Computed values

RPBE//rev-vdW-DF2 run on tetragonal V₃P (P4₂/n) (remark: not checked against measurements) finished: ΔHf(298 K) from V(s) and P(s, black), harmonic approximation = -0.663 eV atom⁻¹
DD-RSH-CAM + a hydrogenic model with r2SCAN's band mass run on trigonal tellurium (P3₁21), Mg interstitial defect (remark: an unsure finite-size correction; a lower state may be missing; spin-orbit coupling matters here, and is left out; this method missed its lab check) finished: (+2/+1) defect level above the top of the valence band = 0.44 eV, (+2/+1) defect level below the bottom of the conduction band = 0.00 eV, (+1/0) defect level above the top of the valence band = 0.44 eV, (+1/0) defect level below the bottom of the conduction band = 0.00 eV
PBE0-D3(BJ)//ωB97X-D3(BJ) run on gaseous GeBrI3, name: bromotriiodogermane (remark: not checked against measurements; probably a little low, as the bonds to iodine come out too short) finished: VEA = 1.78 eV, vertical detachment energy of the anion = 3.08 eV
transition-state theory with Eckart tunneling on ωB97M-V//ωB97X-D3(BJ) run on the gas-phase oxidative addition Pt(CH3)2(cod) + HCl → PtH(CH3)2(cod)Cl, cod: 1,5-cyclooctadiene (remark: this method missed its lab check on rates; may be far slower at low pressure) finished: common logarithm of the high-pressure limiting rate coefficient in cm³ molecule⁻¹ s⁻¹ at 100 °C = -27.5, common logarithm of the high-pressure limiting rate coefficient in cm³ molecule⁻¹ s⁻¹ at 200 °C = -24.4, common logarithm of the high-pressure limiting rate coefficient in cm³ molecule⁻¹ s⁻¹ at 300 °C = -22.4, common logarithm of the high-pressure limiting rate coefficient in cm³ molecule⁻¹ s⁻¹ at 400 °C = -20.9
r2SCAN with semicore states run on amorphous Ga2O3, O atom (bonded to 3 Ga at 1.81 to 1.90 Å) (the lower in coupling of 2 such), defect-free, quenched sample 1 (remark: such values missed their lab check; a learned potential made the glass) finished: electric quadrupole coupling constant C_Q of the O-17 nucleus = 5.30 MHz
transition-state theory on HSE06-D3(BJ)//r2SCAN+rVV10 run on amorphous SiO₂ (OH density 4.1 nm⁻²) bearing the surface product of Mo(CO)₆ → Mo(CO)₅* + CO, H2 adsorbed, cell footprint 1.45 nm², gas pressure set to 10 Pa (remark: not checked against measurements; one patch of a glass that a learned potential made; the slab has a lower form) finished: log10 θ_mol,eq (fractional, non-reactive) at 250 °C = -5.9
r2SCAN with semicore states run on low-density amorphous InGaZnO₄ (5.53 g/cm³), O atom (bonded to 1 In, 1 Ga and 2 Zn at 1.88 to 2.21 Å), melt-quench model no. 5, without defects (remark: such values missed their lab check; a learned potential made the glass) finished: electric quadrupole coupling constant C_Q of the O-17 nucleus = -1.66 MHz
DFT (r2SCAN) run on one F atom replacing one O atom in amorphous In-Ga oxide (In:Ga atomic ratio 1:1), O site, d(O–Ga) = 1.89, 1.92, 2.20 Å and d(O–In) = 2.16 Å in the defect-free cell (remark: a learned potential made the glass; not checked against measurements; one site in one model) finished: O-vacancy filling reaction energy vs. ½F₂ (q_empty = 0, q_filled = +1, EF at CBM, favorable below zero) = -4.68 eV, O-vacancy filling reaction energy vs. ½F₂ (q_empty = +2, q_filled = +1, EF at CBM, favorable below zero) = -4.13 eV